Calculated properties

| Crystal | Method | Result |
|---|---|---|
| O/V(110) (ε = -3%) | BEEF-vdW (VASP, free layers: 3, k points: 12, layers: 6) | adsorption energy of oxygen at a coverage of 1/4 ML -4.82 eV; O adsorption energy (θ = 1/4 → 1/2 ML) -4.02 eV |
| Σ9(114) boundary in molybdenum with sulfur segregated to interstitial site 2 | r2SCAN meta-GGA | excess volume per unit grain boundary area 0.785 Å; GB resistance-area product (RA) 1.161 fΩ m² |
| oxygen on a monolayer of Ni on Ni on Cu(111) at +2% strain | the mean of r2SCAN and BEEF-vdW | adsorption energy of oxygen at a coverage of 1/4 ML -2.50 eV; O adsorption energy (θ = 1/4 → 1/2 ML) -1.84 eV; differential O adsorption energy from 1/2 to 1 ML -0.52 eV; ΔWF at 1/4 ML coverage 0.82 eV; perpendicular O–substrate stretch at θ = 1/4 ML 435 cm^-1; ΔE for exchanging the top two layers in the presence of oxygen 0.00 eV atom⁻¹ |
| O on Os(0001) exposed to 30 L O2 at 400 K | kinetic Monte Carlo on PET-MAD (a learned potential) | O_ads coverage 0.83 ML |